Computed values

Q: What does hybrid DFT (HSE06) give for C₁₁H₁₁ClN₂O₂S (#2)?
A: The theoretical E_gap is 3.91 eV.

Q: What does hybrid DFT (HSE06) give for BaSrRhO₃ (#12)?
A: The theoretical E_gap is 0.00 eV.

Task: estimate the DFT (r2SCAN) result for TaCo₂Pd (#123).
Answer: theoretical E_gap 0.00 eV

Task: estimate the DFT (r2SCAN) result for Hf₃Ni₂Zn₃ (#189).
Answer: theoretical E_gap 0.00 eV

Task: estimate the r²SCAN+rVV10 result for K4CoP2S8 (P-1).
Answer: theoretical E_gap 1.33 eV

Q: What does DFT (r2SCAN) give for Ni4IrPt5 (P4/mmm)?
A: The theoretical E_gap is 0.00 eV.

Q: What does DFT (r2SCAN) give for ErPd₂Ge (#62) (remark: 4f levels left out)?
A: The theoretical E_gap is 0.00 eV.

Q: What does hybrid DFT (HSE06) give for LiZnPO₄ (#33)?
A: The theoretical E_gap is 6.27 eV.

Q: What does DFT (r2SCAN) give for Rb₄TiO₄ (#2)?
A: The theoretical E_gap is 3.43 eV.

Q: What does DFT (r2SCAN) give for Eu2P3O10 (Cm)?
A: The theoretical E_gap is 0.00 eV.

Q: What does hybrid DFT (HSE06) give for Cs₂SiH₆ (#164)?
A: The theoretical E_gap is 3.26 eV.

Task: estimate the DFT (r2SCAN) result for CeCd₁₁ (#221).
Answer: theoretical E_gap 0.00 eV